Computed values

chlorine-passivated Si(100)-2×1 surface with one chlorine atom on each dimer atom, etch step ClF3(g) → ClF (near the surface, with no covalent bond to it) + F (held as an anion, near the surface but with no covalent bond to it) + F (on the site's own Si), with the surface's Si-Si parted (the first reaction of ClF3 near the Si-Si dimer bond of (*Si)2(*SiCl)SiCl), simulation cell of 1.18 nm² / r²SCAN+rVV10 / scissile F–Cl bond length in the transition structure 2.06 Å